Computed values

* In5Al in Cmmm, (010) surface, film thickness 13.2 Å: HSE06 theoretical VBM–CBM gap 0.00 eV
* Cu2C3S3 in P-1, aluminum-for-carbon substitution (Al_{C}) (site 1 of 3), 1/12 substitution: r2SCAN electronic density of states near the Fermi level (within about 0.4 eV) 0.234 states/eV per atom
* MgZn2SSe2 in P3m1, (11-20) surface, 8.0 Å film: PBEsol ionization energy 5.91 eV
* CaCu4Zn4, (101) film, thickness ≈ 11 Å, indices referred to the ordered cell, Mn substituted for the outermost Cu: PBEsol electronic density of states near the Fermi level (within about 0.2 eV) 0.521 states/eV per atom, spin polarization near the Fermi level -16.07 %, largest single-site spin moment (m_max) 3.933 μB
* CsRbH2Br3Cl in C2: HSE06 theoretical VBM–CBM gap 5.41 eV
* Nb2CSe2 in P-3m1, sheet, thickness 1 layer: HSEsol theoretical VBM–CBM gap 0.00 eV
* 1T-TaS2 in P-3m1, Mo substituting for Ta, 1 in 9: vdW-DF-cx (remark: doubtful: a reported test of magnetic order or of stability may not show what is said of it) electronic density of states near the Fermi level (within about 0.4 eV) 0.357 states/eV per atom
* monoclinic Sr2ScSbO6, (010) surface, film thickness 11.4 Å: r2SCAN+rVV10 γ_surf 1.71 J/m^2
* Fe2Ir3Zn in P4/mmm, (110) surface, film thickness 3.8 Å: r2SCAN (remark: doubtful) WF 4.96 eV
* Mg4Zn11CdSe16 in I-4m2: PBEsol+D3(BJ) theoretical width of the largest electronic gap close to EF 1.351 eV, theoretical HOMO-LUMO energy gap ΔEHL 1.351 eV
* InGeS3, neutral indium vacancy (V_{In}) in a sheet, vs. pure elements, 30 atoms/cell: mBEEF (remark: doubtful: it includes the strain energy of another functional's geometry) E_f 1.59 eV
* La2CuPd5Ni4 in Cmmm: r2SCAN (remark: doubtful: the cell and its end members may not have kept one structure) LaPd3Ni2–LaCu3Ni2 mixing energy (P6/mmm endmembers as reference) -13.12 meV per atom
* V3CrPt12 in Im-3m: LDA formation energy -0.40 eV atom⁻¹
* ScMn2Al5 in I4/mmm: r2SCAN average volume per atom 15.5 Å³/atom
* LiScPdSn in F-43m, (110) surface, film thickness 6.8 Å: PBEsol WF 3.09 eV
* CsRbCaCl4, (100) film, approx. thickness 8 Å, Ba instead of the outermost Ca: HSE06 theoretical VBM–CBM gap 5.65 eV
* Ca2Pt3InAl4 in P-4m2: rev-vdW-DF2 electronic density of states near the Fermi level (within about 0.4 eV) 0.464 states/eV per atom
* MgCd5S2Se4 in Cm: HSE06 average volume per atom 27.3 Å³/atom
* TaFeGe in P63mc: HSE06 theoretical VBM–CBM gap 0.00 eV
* YScIr in Pnma, (001) surface, film thickness 12.8 Å: HISS WF 2.94 eV
* PbSnSSe in R3m: LDA (remark: doubtful: the gap is so narrow that the bands may be inverted) hole effective mass mh* harmonically averaged over directions 0.282 mₑ
* Ni2Zn2Ge in P-3m1: MACE-MPA-0 (machine-learned potential) average volume per atom 14.0 Å³/atom
* TaMo3ReS10 in Cm, sheet, 2-layer: HSE12s theoretical minimum direct band gap 1.112 eV
* 2H-NbS2 in P63/mmc, antimony-for-niobium substitution (Sb_{Nb}), 1/8 substitution: rVV10 electronic density of states near the Fermi level (within about 0.4 eV) 0.605 states/eV per atom